Calculated properties

| Compound | Space group | Case | experimental value | Method | Remark | Formation energy from the elements [eV per atom] |
|---|---|---|---|---|---|---|
| orthorhombic Ni<sub>4</sub>Co<sub>5</sub>WTa<sub>2</sub> | Pmm2 | - | - | GGA-PBEsol | - | -0.24 |
| TiSi3NbC5 | P3m1 | - | - | r²SCAN | - | -0.20 |
| monoclinic Cd<sub>5</sub>V<sub>4</sub>O<sub>12</sub> | C2/c | - | - | mBEEF | doubtful: it includes the strain energy of another functional's geometry | -1.95 |
| LaCoAs | I41md | - | - | r²SCAN | - | -0.87 |
| WPt3S8 | C2/m | - | - | r²SCAN+rVV10 | - | -0.48 |
| rhombohedral Bi<sub>2</sub>ScLiO<sub>6</sub> | R3 | - | - | HSE | - | -1.80 |
| trigonal RhNiAl<sub>3</sub> | P3m1 | - | - | rSCAN | - | -0.76 |
| MgZr3Ir2NiIn2 | Amm2 | - | - | mBEEF | doubtful: it includes the strain energy of another functional's geometry | -0.65 |
| ZrPt2S2Se4 | P-3m1 | - | - | MS0 | doubtful: it includes the strain energy of another functional's geometry | -0.83 |
| orthorhombic AlWS<sub>4</sub> | Cmmm | - | - | BEEF-vdW | - | -0.58 |
| orthorhombic V<sub>2</sub>NbGe<sub>6</sub> | C222 | - | - | SOGGA | doubtful: it includes the strain energy of another functional's geometry | -0.39 |
| trigonal RuBa<sub>3</sub>Sb<sub>2</sub>O<sub>6</sub> | P-3m1 | - | - | GGA-PBEsol | - | -1.73 |
| hexagonal AuTa<sub>4</sub>C<sub>2</sub>P | P-6m2 | - | - | r²SCAN | - | -0.68 |
| orthorhombic Al<sub>5</sub>InPAs<sub>5</sub> | Pmm2 | - | - | r²SCAN+rVV10 | doubtful: it includes the strain energy of another functional's geometry | -0.57 |
| orthorhombic ZnPdNiLa<sub>2</sub> | Imm2 | - | - | OFR2 | doubtful: it includes the strain energy of another functional's geometry | -0.52 |
| trigonal ordered SbP<sub>1.5</sub>As<sub>0.5</sub>Ga | P3m1 | - | - | PET-OMAD-S (machine-learned potential) | - | 0.01 |
| monoclinic C<sub>12</sub>H<sub>32</sub>N<sub>2</sub>O<sub>9</sub> | C2 | - | - | TM | doubtful: it includes the strain energy of another functional's geometry | -0.44 |
| Pd2CuSn | Pmma | - | - | WC | doubtful: it includes the strain energy of another functional's geometry | -0.32 |
| tetragonal Sc<sub>2</sub>Ba<sub>2</sub>P<sub>2</sub>O | I4/mmm | - | - | MACE-MPA-0 (machine-learned potential) | - | -1.76 |
| monoclinic VCsSe<sub>2</sub> | C2/c | spins ferromagnetic | - | GGA-PBEsol | - | -0.93 |
| MgBeHg4Se6 | P3m1 | - | - | r²SCAN | - | -0.49 |
| FeCo6Ni2 | Immm | - | - | MACE-MPA-0 (machine-learned potential) | - | 0.00 |
| rhombohedral ZnRu<sub>4</sub>V<sub>3</sub> | R-3m | - | - | r²SCAN | - | -0.38 |
| CsScTe2 | Ama2 | - | - | r²SCAN | - | -1.38 |
| LaRuGeSi | P21/m | - | - | GGA-PBEsol | - | -0.88 |
| PdS5 | C2/m | - | - | r²SCAN | doubtful: it relaxed to a cell whose proportions differ from the given one's by over 8% | -0.01 |
| monoclinic HgAu<sub>2</sub>SiSe<sub>3</sub>Te | Cm | - | - | GGA-PBEsol | - | -0.10 |
| In5Ga3Bi8 | C2/m | - | - | HSE | - | 0.09 |
| PdF2-type NiF2 | Pa-3 | - | NiF2 (P42/mnm): formation enthalpy -157.2 kcal/mol (298 K) | GGA-PBEsol | - | -1.60 |
| Sn2S | P63/mmc | - | - | GGA-PBEsol | - | -0.20 |
| tetragonal Pd<sub>6</sub>RhCr | P4/mmm | - | - | r²SCAN+rVV10 | doubtful: it includes the strain energy of another functional's geometry | -0.03 |
| monoclinic SrGeN<sub>2</sub>O<sub>8</sub> | C2/m | - | - | GGA-PBEsol | - | -0.95 |